compound	symmetry	system	functional	remark	result
gaseous TaCl(NMe2)	-	name: chloro(dimethylamido)tantalum	ωB97M-V//ωB97X-D3(BJ)	a ground state's spin is unsure; spin-contaminated	energy of the relaxed cation relative to the cation at the neutral geometry -0.17 eV; energy change on structural relaxation of the anion after vertical electron attachment -0.12 eV
polar orthorhombic (Pca21) HfO2 with Ti on 12.5% of the cation sites	-	zero pressure, single Hf28Ti4O64 SQS realization, uniform (no nucleation or domain walls) switching through the tetragonal phase	r2SCAN	not checked against measurements; the tetragonal structure is distorted	ferroelectric switching barrier 60.5 meV per formula unit; energy of the switched state referenced to the as-built state, dopants staying on the same sites 3.1 meV per formula unit; spontaneous polarization Ps (half the switched charge along c) 51.1 μC/cm²
a-In–Ga–Zn–O with cation ratio In:Ga:Zn = 1:3:6	-	Zn atom (bonded to 5 O; 3.41 Å from the defect) at an O vacancy (charge 0; the missing O was bonded to 1 Ga and 3 Zn; nearest metals Ga at 1.6 Å, Zn at 1.6 Å, Zn at 1.9 Å, Zn at 2.5 Å and Zn at 3.3 Å)	HSE06 on r²SCAN geometries	such values missed their lab check; a learned potential made the glass	zinc-67 quadrupolar coupling C_Q 15.5 MHz
hexagonal MoP	P-6m2	interstitial Cu atom (Cu_{i})	r2SCAN	-	QTAIM atomic charge q(Cu) -0.30 e; local magnetic moment on Cu 0.0 μB; relaxation volume ΔV_rel 12.9 Å^3; d_min(Cu-P) 2.08 Å; d_min(Cu-Mo) 2.54 Å
amorphous ternary oxide containing indium and gallium in a mole ratio of 1 to 2	-	O atom (bonded to 3 Ga; 2.41 Å from the defect) at an O vacancy holding one H (charge +1; as H on metal; the missing O was bonded to 4 Ga; nearest metals Ga at 1.8 Å, Ga at 2.0 Å, Ga at 2.2 Å, Ga at 2.2 Å and Ga at 3.3 Å)	HSE06 on r²SCAN geometries	such values missed their lab check; a learned potential made the glass	oxygen-17 quadrupolar coupling C_Q 5.09 MHz
O vacancy near the SiO2/Si0.5Ge0.5(001) interface, with Si0.5Ge0.5 strained to Si	-	interface 2, depth 0.7 Å into a-SiO2, 2 silicon neighbors	HSE06	one site in one model; one charge is only metastable; includes a wider rearrangement of the stack; the carrier is trapped on other atoms nearby; not converged with the cell's size; this method missed its lab check	position of the vertical -2 → -1 level above the top of the valence band of Si0.5Ge0.5 0.77 eV; E(q = -1, geometry of q = -2) − E(q = -1, relaxed geometry) 0.17 eV; configuration-coordinate difference ΔQ between the -1 and -2 charge states 3.2 amu^½ Å
isolated Ga⁰–Rb⁰ atom pair	-	zero of energy at infinitely separated atoms, lowest electronic state obtained	scalar-relativistic r²SCAN	not checked against measurements	energy relative to the separated atoms at R = 0.6 Å 1043.7 eV; energy relative to the separated atoms at R = 0.7 Å 578.3 eV; energy relative to the separated atoms at R = 0.8 Å 336.5 eV; energy relative to the separated atoms at R = 0.9 Å 207.9 eV; energy relative to the separated atoms at R = 1 Å 134.5 eV; energy relative to the separated atoms at R = 1.1 Å 89.60 eV
wurtzite AlN with Mg on 12.5% of the cation sites and Zr on 12.5% of the cation sites, with the dopants confined to every second basal plane	-	stress-free, Al36Mg6Zr6N48 cell	r²SCAN+rVV10	this method missed its lab check	electromechanical coupling factor kt² 10.2 %